First-principles data

Calculations on Au<sub>4</sub>GaSb (space group P-1) with r²SCAN yield a field gradient Vzz (Ga) of -10.4 ×10²¹ V/m², a field gradient's asymmetry (Ga) of 0.45, a quadrupole coupling size (Ga) of 43.1 MHz, a highest NQR line (Ga) of 22.3 MHz, a field gradient Vzz (Sb) of -6.06 ×10²¹ V/m² and a field gradient's asymmetry (Sb) of 0.46.

Calculations on HfMn<sub>2</sub>Al<sub>5</sub> (space group I4/mmm) with r²SCAN yield a field gradient Vzz (Hf) of -1.29 ×10²¹ V/m², a field gradient's asymmetry (Hf) of 0.00, a quadrupole coupling size (Hf) of 105 MHz, a highest NQR line (Hf) of 22.5 MHz, a field gradient Vzz (Mn) of 3.14 ×10²¹ V/m² and a field gradient's asymmetry (Mn) of 0.00.

With r²SCAN, we obtain for In<sub>3</sub>Ga<sub>12</sub>Sn (space group P4/mmm) a field gradient Vzz (Sn) of 9.46 ×10²¹ V/m² and a field gradient's asymmetry (Sn) of 0.00.

With r2SCAN+U, we obtain for CuMn<sub>3</sub>O<sub>8</sub> (space group R-3m) a field gradient Vzz (Cu) of 7.01 ×10²¹ V/m², a field gradient's asymmetry (Cu) of 0.30, a quadrupole coupling size (Cu) of 37.3 MHz, a highest NQR line (Cu) of 18.9 MHz, a field gradient Vzz (Mn) of -3.20 ×10²¹ V/m² and a field gradient's asymmetry (Mn) of 0.80.

With r²SCAN, we obtain for Sr<sub>2</sub>Pd<sub>3</sub>AuSi<sub>4</sub> (space group P-4m2) a field gradient Vzz (Sr) of -0.91 ×10²¹ V/m², a field gradient's asymmetry (Sr) of 0.40, a quadrupole coupling size (Sr) of 6.71 MHz and a highest NQR line (Sr) of 1.10 MHz.

With r²SCAN, we obtain for Nd<sub>3</sub>FeGaSe<sub>7</sub> (space group P6<sub>3</sub>) a field gradient Vzz (Fe) of 15.7 ×10²¹ V/m², a field gradient's asymmetry (Fe) of 0.09, a field gradient Vzz (Ga) of 0.62 ×10²¹ V/m², a field gradient's asymmetry (Ga) of 0.16, a quadrupole coupling size (Ga) of 2.55 MHz and a highest NQR line (Ga) of 1.28 MHz.

With r²SCAN, we obtain for Tutton salt Rb<sub>2</sub>Zn(SO<sub>4</sub>)<sub>2</sub>·6H<sub>2</sub>O a field gradient Vzz (Rb) of 1.40 ×10²¹ V/m², a field gradient's asymmetry (Rb) of 0.78, a quadrupole coupling size (Rb) of 4.50 MHz, a highest NQR line (Rb) of 2.47 MHz, a field gradient Vzz (Zn) of -3.37 ×10²¹ V/m² and a field gradient's asymmetry (Zn) of 0.45.

With r2SCAN+rVV10, we obtain for CdC<sub>2</sub>O<sub>4</sub>·3H<sub>2</sub>O (space group P-1) a field gradient Vzz (Cd) of 3.26 ×10²¹ V/m² and a field gradient's asymmetry (Cd) of 0.45.

With r²SCAN, we obtain for MnRh<sub>6</sub>Sn (space group P4/mmm) a field gradient Vzz (Mn) of 0.51 ×10²¹ V/m², a field gradient's asymmetry (Mn) of 0.29, a quadrupole coupling size (Mn) of 4.04 MHz, a highest NQR line (Mn) of 1.19 MHz, a field gradient Vzz (Sn) of 0.38 ×10²¹ V/m² and a field gradient's asymmetry (Sn) of 0.95.

With r²SCAN, we obtain for Pd<sub>8</sub>In<sub>2</sub>Bi (space group P4/mmm) a field gradient Vzz (In) of -0.73 ×10²¹ V/m², a field gradient's asymmetry (In) of 0.00, a quadrupole coupling size (In) of 13.6 MHz, a highest NQR line (In) of 2.27 MHz, a field gradient Vzz (Bi) of -26.3 ×10²¹ V/m² and a field gradient's asymmetry (Bi) of 0.00.

Calculations on Y2TiIr3 (space group P63/mmc) with r²SCAN yield a field gradient Vzz (Y) of 4.70 ×10²¹ V/m², a field gradient's asymmetry (Y) of 0.00, a field gradient Vzz (Ti) of -5.75 ×10²¹ V/m², a field gradient's asymmetry (Ti) of 0.00, a quadrupole coupling size (Ti) of 34.3 MHz and a highest NQR line (Ti) of 7.36 MHz.

With r²SCAN, we obtain for Li<sub>6</sub>CaCeO<sub>6</sub> (space group P-31c) a field gradient Vzz (Li) of 0.132 ×10²¹ V/m², a field gradient's asymmetry (Li) of 0.78, a quadrupole coupling size (Li) of 0.128 MHz, a highest NQR line (Li) of 0.070 MHz, a field gradient Vzz (Ca) of -1.08 ×10²¹ V/m² and a field gradient's asymmetry (Ca) of 0.00.

With r²SCAN, we obtain for Hf<sub>2</sub>Ti<sub>2</sub>C<sub>3</sub> (space group C2/m) a field gradient Vzz (Hf) of 19.3 ×10²¹ V/m², a field gradient's asymmetry (Hf) of 0.05, a quadrupole coupling size (Hf) of 1573 MHz, a highest NQR line (Hf) of 337 MHz, a field gradient Vzz (Ti) of -5.88 ×10²¹ V/m² and a field gradient's asymmetry (Ti) of 0.39.

Calculations on CaPa2F11 (space group Ibam) with r²SCAN yield a field gradient Vzz (Ca) of 2.06 ×10²¹ V/m², a field gradient's asymmetry (Ca) of 0.28, a quadrupole coupling size (Ca) of 2.04 MHz and a highest NQR line (Ca) of 0.433 MHz.

With r²SCAN, we obtain for TlHg<sub>2</sub>InF<sub>8</sub> (space group P-1) a field gradient Vzz (Tl) of 6.39 ×10²¹ V/m², a field gradient's asymmetry (Tl) of 0.77, a field gradient Vzz (In) of 11.6 ×10²¹ V/m², a field gradient's asymmetry (In) of 0.46, a quadrupole coupling size (In) of 217 MHz and a highest NQR line (In) of 35.5 MHz.

Calculations on C<sub>6</sub>H<sub>8</sub>KN<sub>5</sub>O<sub>2</sub> (space group C2/c) with r2SCAN+rVV10 yield a field gradient Vzz (K) of -1.61 ×10²¹ V/m², a field gradient's asymmetry (K) of 0.81, a quadrupole coupling size (K) of 2.34 MHz, a highest NQR line (K) of 1.29 MHz, a field gradient Vzz (O) of -12.6 ×10²¹ V/m² and a field gradient's asymmetry (O) of 0.86.